Computed values

formula & space group & theory & result \\
\hline
Mg(VO)4(PO4)4 & P1 & r²SCAN+U & electrons per atom (filled shells, V 3d) 2.9; band centre from the valence band top (filled shells, V 3d) -4.59 eV; electrons per atom (filled shells, P 3p) 1.0; band centre from the valence band top (filled shells, P 3p) -6.66 eV; electrons per atom (filled shells, O 2p) 4.9; band centre from the valence band top (filled shells, O 2p) -4.31 eV \\
Ag2GaBSe4 & I-4 & r²SCAN shifted to the HSE06 gap & calculated onset above band gap 0.16 eV; onset of direct absorption at 10 per μm 3.02 eV; direct absorption at 589 nm 1.0 per μm; efficiency of an ideal solar cell 0.5 μm thick by direct absorption 19.6 % \\